Computed values

Within r²SCAN+rVV10, the body-centered cubic Mo(100)/cubic CsH(100) interface, lattice match 3 is found to have a d_min (film–substrate) of 1.93 Å and an interfacial dipole shift of 3.42 eV.